{"formula": "ZrO2", "sg": "Pca21", "case": "La on Zr's site", "xc": "DD-RSH-CAM", "remark": "less sure for a partly filled d or f shell; this method missed its lab check", "charge-state transition level (-/+) under the CBM [eV]": 4.84}
{"formula": "fluorine substituting for oxygen in amorphous InGaZnO4", "case": "parent site O, CN = 3: Ga (1.82 Å), Zn (2.01 Å), In (2.11 Å)", "xc": "HSE06 (relaxed in HSE06)", "remark": "a learned potential made the glass; not checked against measurements; one site in one model; one of its charges may have a lower form; the ion has left its site, so it's more like an interstitial near a neutral vacancy; includes a lasting rearrangement of the glass", "charge-state transition level (-/+) under the CBM [eV]": -0.37}
{"formula": "α-quartz GeO2", "case": "P_{O} center", "xc": "DD-RSH-CAM", "remark": "the host's gap may be too wide; this method missed its lab check", "charge-state transition level (+/3+) under the CBM [eV]": 3.90}
{"formula": "H_i in a-In-Ge-O (In:Ge = 5:1)", "case": "number of atoms: 155, sample index: 3", "xc": "r2SCAN", "remark": "a learned potential made the glass; not checked against measurements; the RPA puts such levels lower in energy", "(+1/-1) transition level below the conduction band minimum (most stable site for each charge state, hydride only for charge -1) [eV]": -1.29, "+1/-1 transition level depth below the conduction band edge, from the global-minimum site of each charge state [eV]": -0.86}
{"formula": "an O vacancy in amorphous Ga-Sn-Zn oxide (Ga:Sn:Zn = 1:2:4)", "case": "mean over sites", "xc": "r2SCAN", "remark": "a learned potential made the glass; not checked against measurements; the RPA puts such levels lower in energy; some of its traps are shallow in r2SCAN, and may ionise in a larger cell", "charge-state transition level (0/2+) under the CBM [eV]": -0.23, "depth of the ε(+2/0) transition level below the CBM, after any downhill hop at each charge [eV]": -0.24, "thermodynamic +2/0 transition level measured down from the CBM, both charges on a single site [eV]": -0.02}
{"formula": "amorphous indium gallium zinc oxide (In:Ga:Zn = 2:1:2 in atomic ratio) with interstitial oxygen", "case": "where the defect of charge 0 is a peroxide species, first O coordinated to Ga at 1.88 Å and In at 2.24 Å, second to In at 2.19 and 2.24 Å", "xc": "HISS", "remark": "a learned potential made the glass; not checked against measurements, and a related check on crystals missed; a single hole may be bound too weakly; one site in one model; includes a lasting rearrangement of the glass; a lower form of another sort isn't counted", "charge-state transition level (-/0) under the CBM [eV]": 0.69, "charge-state transition level (2-/-) under the CBM [eV]": 1.72, "charge-state transition level (-/0) referenced to the VBM [eV]": 2.48, "charge-state transition level (2-/-) referenced to the VBM [eV]": 1.45}
{"formula": "Fe_B in free-standing monolayer h-BN", "xc": "dielectric-dependent range-separated hybrid r2SCAN", "remark": "the conduction band edge is a weakly bound state; such values missed their lab check", "charge-state transition level (0/+) under the CBM [eV]": 7.08, "charge-state transition level (-/0) under the CBM [eV]": 2.81}
{"formula": "an O vacancy in amorphous In-Ga-Zn oxide (In:Ga:Zn = 5:1:3)", "case": "mean over samples", "xc": "HISS", "remark": "a learned potential made the glass; not checked against measurements; some of its traps are shallow in r2SCAN, and may ionise in a larger cell", "+2/0 transition level depth below the conduction band edge, from the global-minimum site of each charge state [eV]": -0.20}
{"formula": "one N atom replacing one O atom in amorphous In-Ga oxide (In:Ga atomic ratio 1:5)", "case": "in place of an O atom that had two Ga neighbors at 1.86 and 1.89 Å and one In neighbor at 2.08 Å", "xc": "HSE06 (relaxed in HSE06)", "remark": "a learned potential made the glass; not checked against measurements, and a related check on crystals missed; one site in one model; includes a lasting rearrangement of the glass", "charge-state transition level (0/+) under the CBM [eV]": 2.19, "charge-state transition level (-/+) referenced to the VBM [eV]": 1.65, "charge-state transition level (0/+) referenced to the VBM [eV]": 1.10}
{"formula": "an O vacancy in amorphous In-W-Zn oxide (In:W:Zn = 3:1:2)", "case": "mean over sites", "xc": "HSE06", "remark": "a learned potential made the glass; not checked against measurements; the RPA puts such levels lower in energy; single trapped electrons weren't searched, and may be lower in hybrids; at some sites another trap is over 1 eV lower", "thermodynamic +2/0 transition level measured down from the CBM, both charges on a single site [eV]": 0.45}
{"formula": "vacant O site in amorphous In–Sc oxide (In:Sc = 5:1)", "case": "averaged over 5 sites whose O site has 3 In and 1 Sc neighbours", "xc": "HSE06", "remark": "a learned potential made the glass; not checked against measurements; the RPA puts such levels lower in energy; leaves out sites that trap nothing; at some sites another trap is over 1 eV lower", "depth of the ε(+2/0) transition level below the CBM, after any downhill hop at each charge [eV]": -0.76}
{"formula": "V_O in amorphous In-Ga-Zn-O (In:Ga:Zn = 3:2:1 at. ratio)", "case": "number of atoms: 174, sample index: 6", "xc": "HSE06 (relaxed in HSE06)", "remark": "a learned potential made the glass; not checked against measurements; the RPA puts such levels lower in energy", "+2/0 transition level depth below the conduction band edge, from the global-minimum site of each charge state [eV]": -0.41}
{"formula": "self-trapped holes (a peroxide at charge +2) in amorphous Ga-Zn oxide (Ga:Zn = 1:5)", "case": "on atoms within a few Å of an O site at the VBM, initial bond lengths O–Ga 1.89 Å and O–Zn 2.02, 2.08, 2.16 Å", "xc": "HISS", "remark": "a learned potential made the glass; not checked against measurements, and a related check on crystals missed; one site in one model", "charge-state transition level (0/2+) under the CBM [eV]": 1.83, "charge-state transition level (0/2+) referenced to the VBM [eV]": 1.63}
{"formula": "oxygen vacancy (V_O) in a-SnO2", "case": "O site adjacent to 3 × Sn, average of 16 such sites", "xc": "HSE06", "remark": "a learned potential made the glass; not checked against measurements; the RPA puts such levels lower in energy; some of its traps are shallow in r2SCAN, and may ionise in a larger cell; at some sites another trap is over 1 eV lower", "charge-state transition level (0/2+) under the CBM [eV]": -0.88, "depth of the ε(+2/0) transition level below the CBM, after any downhill hop at each charge [eV]": -1.00}
{"formula": "substitutional In on the Mo site in freestanding 2H-MoS2 monolayer", "xc": "rev-vdW-DF2", "remark": "such values missed their lab check", "charge-state transition level (2-/-) under the CBM [eV]": -0.23}
{"formula": "interstitial O in amorphous In-Ga-Zn oxide (In:Ga:Zn = 4:2:3)", "case": "at a site where it rests at charge 0 as a peroxide ion, with O bonded to In at 2.14 Å, In at 2.25 Å, In at 2.34 Å, and O bonded to In at 2.15 Å", "xc": "HSE06 (relaxed in HSE06)", "remark": "a learned potential made the glass; not checked against measurements, and a related check on crystals missed; one site in one model; includes a lasting rearrangement of the glass", "charge-state transition level (2-/-) under the CBM [eV]": 1.02, "charge-state transition level (2-/0) referenced to the VBM [eV]": 1.60, "charge-state transition level (2-/-) referenced to the VBM [eV]": 1.25}